Computed values

Q: What does DFT-LDA give for a nanosheet of Hg6TeS3Se2 (+0.8% biaxial strain in its plane)?
A: The electron effective mass m* is 0.22 m0.

Task: estimate the r2SCAN meta-GGA result for Sc2GaF9 (space group P-3m1, No. 164) (remark: doubtful).
Answer: electron effective mass m* 4.42 m0

Task: estimate the GGA-PBEsol result for MgSc2SiO6 (space group P-6m2, No. 187).
Answer: electron effective mass m* 0.62 m0

Q: What does LAK give for ordered In0.375Ga0.625P0.875Sb0.125 (space group Pm, No. 6) (remark: doubtful: the gap is so narrow that the bands may be inverted)?
A: The electron effective mass m* is 0.13 m0.

Task: estimate the r2SCAN meta-GGA result for ordered Mg0.25Hg0.5Zn0.25Te (space group Pmm2, No. 25).
Answer: electron effective mass m* 0.07 m0

Q: What does r2SCAN+D3(BJ) give for SO2Cl2 (space group Fdd2, No. 43) (remark: doubtful: it relaxed to a cell whose proportions differ from the given one's by over 8%)?
A: The electron effective mass m* is 1.27 m0.

Task: estimate the WC result for Al2S3 (space group I4_1md, No. 109) (on the lattice of Al2Se3).
Answer: electron effective mass m* 0.33 m0

Q: What does mBEEF give for MnC18N5H16O4 (space group P-1)?
A: The electron effective mass m* is 2.91 m0.